1. Ti₃Sn (space group No. 223): DFT (r2SCAN) minimum optical phonon frequency ω_min at the Γ point (imaginary modes negative) 94.10 cm-1
2. Sr₂ZrAlO₆ (space group No. 225): TM E_form -3.09 eV/atom
3. CoN (space group F-43m): DFT (PBEsol) V/N 9.2 Å³/atom
4. V₆PtMg (space group No. 200): MACE-MPA-0 (machine-learned potential) longitudinal wave velocity of the polycrystalline aggregate 5.117 km s⁻¹, polycrystalline shear wave velocity 2.446 km s⁻¹, Debye temperature derived from elastic moduli 336.8 K
5. CsCdBiCl₆ (space group No. 149), on the lattice of TlCdBiCl6: EV93 direction-averaged optical dielectric constant 3.003, n_avg (long-wavelength limit, mean over directions) 1.733, optical birefringence (extraordinary minus ordinary) -0.095
6. Cu2MgGeS2Te2 (space group Fmm2): hybrid DFT (HSE06) calculated band-gap energy 1.09 eV
7. Fr₂MnCdBrCl₅ (space group No. 8): r2SCAN+rVV10 largest local spin magnetic moment μ_spin 4.553 μ_B, ΔH_mix relative to Fr₂Mn₂BrCl₅ (Amm2) and Fr₂Cd₂BrCl₅ (Amm2) 0.989 meV atom⁻¹
8. ordered BeS₀.₅Se₀.₅ (space group No. 122): DFT (r2SCAN) unit-cell parameter a 5.019 Å, cell parameter along the c axis 10.03 Å, ρ_calc 3.392 g/cm^3, average nearest-neighbor distance ⟨d_NN⟩ 2.148 Å, min. Se–1NN distance 2.227 Å, longest Se–neighbour distance in the first coordination sphere 2.227 Å
9. Zr2SSe2Te (space group P3m1): optB86b-vdW density of electronic states g(E) within roughly 0.2 eV on either side of the Fermi level 0.227 states/eV per atom
10. ordered Cd₀.₇₅Hg₀.₂₅SnS (space group No. 8): MN15-L (remark: doubtful: the cells may differ in a second way, such as a distortion that only some of them made, so their differences needn't come from the stated change) density of electronic states g(E) within roughly 0.4 eV on either side of the Fermi level 0.208 states/eV per atom
11. rhombohedral Bi (space group R-3m), -1.6% biaxial strain in the (11-20) plane: r2SCAN+D4 density of electronic states g(E) within roughly 0.2 eV on either side of the Fermi level 0.077 states/eV per atom
12. In₂Si₂O₇ (indium disilicate) (space group No. 12): TM calculated band-gap energy 3.03 eV
13. MgCd4S2Se3 (space group Imm2), -3% biaxial strain in the (001) plane: DFT (PBEsol) (remark: doubtful) static relative permittivity 9.7
14. Nb₄W₃Mo₂ (space group No. 164): hybrid DFT (HSE06) (remark: doubtful: it includes the strain energy of another functional's geometry) E_form -0.10 eV/atom
15. ordered Al₀.₂₅In₀.₂₅Ga₀.₅As₀.₇₅Sb₀.₂₅ (space group No. 38), +3% biaxial strain in the (001) plane: DFT (PBEsol) strain energy E_s 12.10 meV atom⁻¹, average in-plane stress (tensile positive) 2.398 GPa
16. Mg₂ZrRh₄Ge (space group No. 123): DFT (r2SCAN) density of electronic states g(E) within roughly 0.2 eV on either side of the Fermi level 0.255 states/eV per atom
17. CsRbWF₆ (space group No. 156): DFT (LDA) (remark: doubtful: it includes the strain energy of another functional's geometry) E_form -2.75 eV/atom
18. Sc₂P (space group No. 129), on the lattice of Sc2As: DFT (r2SCAN) density of electronic states g(E) within roughly 0.2 eV on either side of the Fermi level 0.777 states/eV per atom, direction-averaged Drude plasma frequency 3.007 eV, ω_p (basal plane) 3.569 eV, intraband plasma energy for polarisation parallel to the c axis 1.291 eV, product of resistivity and electron mean free path, averaged over directions 17.20 10⁻¹⁶ Ω m², bulk resistivity × MFP, basal plane 12.26 10⁻¹⁶ Ω m²
19. ZrV₂C₂ (space group No. 166), on the lattice of TaV2C2: hybrid DFT (HSE06) density of electronic states g(E) within roughly 0.2 eV on either side of the Fermi level 0.254 states/eV per atom
20. KYSSe (space group R3m): DFT (PBEsol) minimum optical phonon frequency ω_min at the Γ point (imaginary modes negative) 103.9 cm-1, direction-averaged optical dielectric constant 5.372, n_avg (long-wavelength limit, mean over directions) 2.318, optical birefringence (extraordinary minus ordinary) -0.338
21. ZnIn2ZrN4 (space group I-4): hybrid DFT (HSE06) ρ_calc 6.302 g/cm^3, average nearest-neighbor distance ⟨d_NN⟩ 2.092 Å, unit-cell parameter a 4.902 Å, cell parameter along the c axis 9.699 Å, In-site bond length averaged over the 4 nearest neighbours 2.156 Å
22. ordered K₀.₅Na₀.₅SrBr₃ (space group No. 146): PBEsol+D3(BJ) calculated band-gap energy 4.37 eV
23. Mn₅Si (space group No. 65), at 6 GPa: PBEsol+DMFT calculated band-gap energy 0.00 eV
24. ordered Si₀.₇₅Ge₀.₂₅O₂ (space group No. 47): hybrid DFT (HSE06) calculated band-gap energy 6.28 eV
25. NaLaTe2 (space group R-3m): r2SCAN+D3(BJ) directionally averaged hole effective mass (harmonic mean) 0.888 m₀
26. Ag₂ZnSnS₃Se (space group No. 1): DFT (PBEsol) calculated band-gap energy 0.26 eV
27. KCaAt₃ (space group No. 194): DFT (PBEsol) calculated band-gap energy 2.18 eV
28. CaCoAgGe₂ (space group No. 22): PET-OMat-S (machine-learned potential) V/N 18.8 Å³/atom
29. Ta₈Hg (space group No. 139): PET-MAD-S 1.6 (machine-learned potential) (remark: without LO-TO splitting) top zone-centre optical mode 174 cm-1
30. TiNbB₄ (space group No. 51), 2 + 2 superlattice: optPBE-vdW V/N 9.0 Å³/atom
31. GaO (gallium monoxide) (space group No. 44): SG4 calculated band-gap energy 1.48 eV
32. InSbTe₄ (space group No. 12): SevenNet-l3i5 (machine-learned potential) V/N 31.9 Å³/atom